Calculated properties

## Sn3SiAs4S4 [P1]
rev-vdW-DF2 results
remark: doubtful: the cell and its end members may not have kept one structure
SiAsS–SnAsS mixing energy (P-1 endmembers as reference): 6.921 meV atom⁻¹

## SnSi3As4S4 [P1]
rev-vdW-DF2 results
remark: doubtful: the cell and its end members may not have kept one structure
SiAsS–SnAsS mixing energy (P-1 endmembers as reference): 9.917 meV atom⁻¹

## SnSiAs2S2 [P1]
HSE06+D3 results
remark: doubtful: the cell and its end members may not have kept one structure
SiAsS–SnAsS mixing energy (P-1 endmembers as reference): 4.454 meV atom⁻¹